DFT results

* La$_{3}$Zn$_{2}$In$_{3}$ in Immm: r²SCAN CIELAB lightness L* 83, colour parameter a* 0.00, CIELAB b* 4, chroma C* 4